orthorhombic Ca-Pt-Ga compound CaPtGa₂ [Cmcm]
functional: PBEsol
density of states within about 0.2 eV of the Fermi level: 0.429 states/eV per atom
shear modulus (Hill average): 35.34 GPa
Young's modulus (Hill average): 91.25 GPa
Poisson's ratio (Hill average): 0.291
longitudinal speed of sound in a polycrystal: 3.788 km/s
transverse speed of sound in a polycrystal: 2.056 km/s

Cu2RhSe4 [P2/m], (001) surface, 11.4 Å film
functional: PBEsol
density of states within about 0.2 eV of the Fermi level: 0.372 states/eV per atom

YZrBi [P4/nmm]
functional: r2SCAN
density of states within about 0.2 eV of the Fermi level: 0.824 states/eV per atom

orthorhombic hafnium vanadium phosphide HfV₂P [Cmcm]
functional: r²SCAN+D3(BJ)-ATM
density of states within about 0.2 eV of the Fermi level: 0.451 states/eV per atom

tetragonal La-Y-Al compound LaYAl₂ [P4/mmm], (110)-oriented surface, slab thickness = 20.6 Å
functional: HSE06
density of states within about 0.2 eV of the Fermi level: 0.366 states/eV per atom

RuCo4Si5 [P4/mmm], (101) surface, 11.1 Å film
functional: r2SCAN
density of states within about 0.2 eV of the Fermi level: 0.295 states/eV per atom
spin polarisation near the Fermi level: 8.22 %
largest spin moment on one atom: 0.988 μB

orthorhombic lanthanum aluminum silicide La₂AlSi [Pmc2₁]
functional: HSE06
density of states within about 0.2 eV of the Fermi level: 0.790 states/eV per atom

rhombohedral Ag-Cu compound Ag₆Cu [R-3]
functional: r²SCAN+rVV10
density of states within about 0.2 eV of the Fermi level: 0.252 states/eV per atom

orthorhombic Ti₃CN₂ [Cmcm], (110)-oriented surface, slab thickness = 8.0 Å
functional: rVV10
density of states within about 0.2 eV of the Fermi level: 0.301 states/eV per atom

tetragonal platinum aluminum germanide PtAl₄Ge [P4/mmm], (101)-oriented surface, slab thickness = 6.9 Å
functional: HSE06
density of states within about 0.2 eV of the Fermi level: 0.161 states/eV per atom

orthorhombic lithium oxide LiO₃ [Imm2], (100)-oriented surface, slab thickness = 8.2 Å
functional: LDA
density of states within about 0.2 eV of the Fermi level: 0.401 states/eV per atom

tetragonal ordered Hf₀.₈Ti₀.₂N [I4/m], (001)-oriented surface, slab thickness = 8.9 Å
functional: r2SCAN
density of states within about 0.2 eV of the Fermi level: 0.396 states/eV per atom

monoclinic Sc-Ir-Ga compound ScIrGa₂ [P2₁/m], (001)-oriented surface, slab thickness = 4.8 Å
functional: BEEF-vdW
density of states within about 0.2 eV of the Fermi level: 0.676 states/eV per atom

triclinic Zr₂HfS₃Te₃ [P1], ultrathin sheet, 3 ML
functional: LDA
density of states within about 0.2 eV of the Fermi level: 0.154 states/eV per atom

NbW2Mo [Immm]
functional: HSE06
density of states within about 0.2 eV of the Fermi level: 0.336 states/eV per atom
mean Fermi velocity: 8.838 10⁵ m/s

Nb2Ru [P-3m1], (10-10) surface, 7.8 Å film
functional: MS1
density of states within about 0.2 eV of the Fermi level: 0.988 states/eV per atom